Computed values

r2SCAN+rVV10 run on ZnEt2 adsorbed on GaN(10-10), with one OH on each top Ga and one H on each top N, molecular adsorption, coverage 1.01 nm⁻² finished: closest bonding distance of adsorbate Zn to surface O = 2.27 Å, maximum change in Zn–C bond length upon adsorption = 0.062 Å